formula & space group & system & method & remark & substitution energy [eV] \\
\hline
MoCs$_3$O$_3$F$_3$ & R3 & tantalum incorporated on the molybdenum sublattice, 1 in 4 & DFT-PBEsol & - & -0.31 \\
PdSe2 & Pa-3 & As substituting for Pd, 1 in 8 & r2SCAN+SOC & doubtful: it includes the strain energy of another functional's geometry & 1.48 \\
SnPbSSe & P2/m & indium incorporated on the lead sublattice (next to 4 S and 2 Se), 1 in 8 & DFT (r2SCAN) & doubtful: the cells may differ in a second way, such as a distortion that only some of them made, so their differences needn't come from the stated change & 0.22 \\
Ru-Pt-Pd compound RuPt$_9$Pd$_2$ & P4/mmm & gold incorporated on the platinum sublattice (site 1 of 4), 1 in 18 & PET-MAD-S 1.6 (machine-learned potential) & - & 0.55 \\